[mBJ] GeSi5C5Sn [No. 146], phosphorus-on-silicon substitution (site 2 of 3), 1/10 substitution (remark: doubtful): total spin moment per cell = 0.011 μ_B, maximum local spin moment = 0.002 μ_B
[DFT (r2SCAN)] LiMnVO4 [Cmcm], N substituting for O (4-fold site), 6.25% N (remark: not the ground state): total spin moment per cell = 19 μ_B, maximum local spin moment = 3.998 μ_B
[mBJ] wurtzite AlN [P63mc], C substituting for N, 1 in 18: total spin moment per cell = 1 μ_B, maximum local spin moment = 0.336 μ_B
[DFT-PBE] monoclinic AlGaO3, nitrogen-on-oxygen substitution (next to 3 Al and 1 Ga), x_N = 16.7%: total spin moment per cell = 1 μ_B, maximum local spin moment = 0.471 μ_B
[DFT (r2SCAN)] MgCdZnTe3 [P3m1], Bi substituting for Te (next to 4 Cd), 1 in 18 (remark: doubtful: the moment doesn't fit the electron count, so bands are partly filled on this k-mesh): total spin moment per cell = 0.556 μ_B, maximum local spin moment = 0.108 μ_B
[DFT (LDA)] Pb3S2Se [P-1], neutral Se-on-Pb antisite (next to 5 S and 1 Se), 36-atom cell (remark: doubtful): total spin moment per cell = 0.000 μ_B, maximum local spin moment = 0.000 μ_B
[mBJ] InAgCs2Cl6 double perovskite, germanium-on-indium substitution, 1/4 substitution (remark: doubtful): total spin moment per cell = 0.981 μ_B
[DFT (LDA)] RuIrCo [P3m1], neutral Ir vacancy, 27-atom cell (remark: doubtful): total spin moment per cell = 8.072 μ_B
[DFT-PBE] ordered In0.5Al0.5N [No. 156], neutral aluminum vacancy, cell size N_atoms = 36: total spin moment per cell = 2.992 μ_B, maximum local spin moment = 0.489 μ_B
[DFT-PBE] ordered MgSn0.5Si0.5O3 [No. 146], antimony-on-silicon substitution, 1/4 substitution: total spin moment per cell = 0.926 μ_B, maximum local spin moment = 0.129 μ_B
[DFT-PBE] CaSrGe [No. 62], neutral calcium vacancy, cell size N_atoms = 24 (remark: doubtful: the moment doesn't fit the electron count, so bands are partly filled on this k-mesh): total spin moment per cell = 1.155 μ_B, maximum local spin moment = 0.058 μ_B
[PBE+D3(BJ)] ordered Ge0.5Si0.5O2 [No. 5], antimony-on-germanium substitution, 1/6 substitution: total spin moment per cell = 1 μ_B, maximum local spin moment = 0.469 μ_B
[DFT-PBEsol] reidite (ZrSiO4) [No. 88], lutetium-on-zirconium substitution, 1/4 substitution: total spin moment per cell = 0.964 μ_B, maximum local spin moment = 0.084 μ_B
[DFT (r2SCAN)] WHfO5 [No. 25], nitrogen-on-oxygen substitution (site 6 of 6), x_N = 10%: total spin moment per cell = 1.037 μ_B, maximum local spin moment = 0.654 μ_B
[DFT-PBEsol] ordered Ga0.5Al0.5P0.375As0.625 [No. 6], neutral aluminum vacancy (site 4 of 4), cell size N_atoms = 32 (remark: doubtful: the moment doesn't fit the electron count, so bands are partly filled on this k-mesh): total spin moment per cell = 0.757 μ_B, maximum local spin moment = 0.159 μ_B
[hybrid DFT (HSE06)] RuSrO3 [No. 140], nitrogen-on-oxygen substitution (6-fold site), x_N = 16.7%: total spin moment per cell = 1 μ_B, maximum local spin moment = 0.372 μ_B
[DFT (r2SCAN)] MnMgO2 [No. 12], neutral manganese antisite on the magnesium site, cell size N_atoms = 32: total spin moment per cell = 5 μ_B, maximum local spin moment = 4.484 μ_B
[r2SCAN+D3(BJ)-ATM] ordered Mg0.25Zn0.75S0.75Te0.25 [No. 156], antimony-on-tellurium substitution, 1/4 substitution (remark: doubtful: the moment doesn't fit the electron count, so bands are partly filled on this k-mesh): total spin moment per cell = 0.556 μ_B, maximum local spin moment = 0.098 μ_B
[DFT (r2SCAN)] ordered Ge0.9Si0.1 [No. 8], neutral germanium vacancy (site 6 of 9), cell size N_atoms = 30 (remark: doubtful): total spin moment per cell = 0.222 μ_B, maximum local spin moment = 0.024 μ_B
[r2SCAN+D3(BJ)] double perovskite MoZnBa2O6, nitrogen-on-oxygen substitution, 1/24 substitution (remark: doubtful): total spin moment per cell = 1 μ_B
[DFT-PBEsol] InScO3 [No. 161], titanium-on-indium substitution, 1/8 substitution (remark: doubtful): total spin moment per cell = 0.482 μ_B, maximum local spin moment = 0.335 μ_B
[PBE+D3(BJ)] ordered Zr0.5Hf0.5SSe [No. 164], chlorine-on-sulfur substitution, 1/8 substitution (remark: doubtful): total spin moment per cell = 0.350 μ_B, maximum local spin moment = 0.059 μ_B
[LDA+U] tetragonal HfO2, neutral interstitial copper atom, cell size N_atoms = 24 (remark: doubtful): total spin moment per cell = 0.000 μ_B, maximum local spin moment = 0.000 μ_B
[DFT (r2SCAN)] GaAlB2N4 [Amm2], neutral N vacancy (next to 2 Al and 2 B), 32-atom cell: total spin moment per cell = 0.999 μ_B, maximum local spin moment = 0.172 μ_B